Computed values

At the PBEsol level, Ag2UBa2S5 (space group C2/m, #12) shows a Voigt–Reuss–Hill shear modulus of 25.05 GPa, an E_Hill of 64.73 GPa, a maximum local spin moment of 1.800 Bohr magnetons, a Poisson's ratio (Hill) of 0.292, a polycrystalline longitudinal elastic wave velocity v_l of 3.743 km s⁻¹ and a shear sound speed (polycrystalline) of 2.029 km s⁻¹. According to MACE-MPA-0 (machine-learned potential), SnZnTi (space group P63/mmc, #194) (on the lattice of TiZnAl) has a Voigt–Reuss–Hill shear modulus of 85.66 GPa, an E_Hill of 223.4 GPa, an elastic modulus C11 of 317.3 GPa, an elastic modulus C12 of 160.6 GPa, an elastic modulus C13 of 145.7 GPa and an elastic modulus C33 of 215.0 GPa. According to PET-OMat-S (machine-learned potential), Y5CoAu4 (space group P4/mmm) has a Voigt–Reuss–Hill shear modulus of 27.64 GPa, an E_Hill of 74.66 GPa, an elastic modulus C11 of 110.0 GPa, an elastic modulus C12 of 64.51 GPa, an elastic modulus C13 of 70.97 GPa and an elastic modulus C33 of 117.4 GPa. According to PET-OMat-S (machine-learned potential), MnNb5 (space group Cmmm, #65) has a Voigt–Reuss–Hill shear modulus of 24.88 GPa, an E_Hill of 71.36 GPa, a Poisson's ratio (Hill) of 0.434, a polycrystalline longitudinal elastic wave velocity v_l of 5.042 km s⁻¹, a shear sound speed (polycrystalline) of 1.720 km s⁻¹ and a Debye temperature (elastic) of 226.1 K. At the PET-OMat-S (machine-learned potential) level, CrNi3S4 (space group P-43m) shows a Voigt–Reuss–Hill shear modulus of 26.88 GPa, an E_Hill of 70.39 GPa, an elastic modulus C11 of 121.0 GPa, an elastic modulus C12 of 31.84 GPa, an elastic modulus C44 of 18.91 GPa and a Poisson's ratio (Hill) of 0.309. At the MACE-MPA-0 (machine-learned potential) level, PdWSi (space group Pnma, #62) (remark: doubtful: it relaxed to a cell whose proportions differ from the given one's by over 8%) shows a Voigt–Reuss–Hill shear modulus of 52.34 GPa, an E_Hill of 146.9 GPa, a Poisson's ratio (Hill) of 0.403, a polycrystalline longitudinal elastic wave velocity v_l of 5.049 km s⁻¹, a shear sound speed (polycrystalline) of 2.031 km s⁻¹ and a Debye temperature (elastic) of 284.9 K. At the MACE-MPA-0 (machine-learned potential) level, TaZrHf2O8 (space group Pmm2, #25) shows a Voigt–Reuss–Hill shear modulus of 22.24 GPa, an E_Hill of 62.84 GPa, a Poisson's ratio (Hill) of 0.413, a polycrystalline longitudinal elastic wave velocity v_l of 5.448 km s⁻¹, a shear sound speed (polycrystalline) of 2.097 km s⁻¹ and a Debye temperature (elastic) of 257.8 K. At the PET-OMat-S (machine-learned potential) level, NiMo2W2 (space group P1, #1) shows a Voigt–Reuss–Hill shear modulus of 67.48 GPa, an E_Hill of 185.2 GPa, a Poisson's ratio (Hill) of 0.372, a polycrystalline longitudinal elastic wave velocity v_l of 4.937 km s⁻¹, a shear sound speed (polycrystalline) of 2.229 km s⁻¹ and a Debye temperature (elastic) of 302.7 K.